Calculated properties

crystal, symmetry, method, result
tetragonal CoPt₉Zn₂, "P4/mmm, No. 123", r2SCAN + SOC, "orbital moments (spins along c, Co) 0.035 μB; orbital moments (spins along a, Co) 0.038 μB"
orthorhombic La₂Ni₉Al, "Cmmm, No. 65", r2SCAN + SOC, "orbital moments (spins along b, La) -0.004 μB"
orthorhombic MnNi₃, "Pmmm, No. 47", r2SCAN + SOC, "orbital moments (spins along a, Mn) 0.016 μB; orbital moments (spins along b, Mn) 0.013 μB"
monoclinic KGdPdO₃, "C2/m, No. 12", r2SCAN + SOC, "orbital moments (spins along [0.02 0 1], Gd) 0.018 μB; orbital moments (spins along b, Gd) 0.016 μB"
tetragonal Ni₂Rh₄Sn₂B, "I4/mmm, No. 139", r2SCAN + SOC, "orbital moments (spins along a, Ni) 0.017 μB"
tetragonal MnNi₅Zn₂, "I4/mmm, No. 139", r2SCAN + SOC, "orbital moments (spins along c, Mn) 0.016 μB; orbital moments (spins along a, Mn) 0.015 μB"
orthorhombic MnRhPtGa, "Pmmm, No. 47", r2SCAN + SOC, "orbital moments (spins along c, Mn) 0.022 μB; orbital moments (spins along a, Mn) 0.029 μB"
monoclinic MnNi₈Al₂, "C2/m, No. 12", r2SCAN + SOC, "orbital moments (spins along [−0.19 0 1], Mn) 0.015 μB; orbital moments (spins along [0.70 0 1], Mn) 0.018 μB"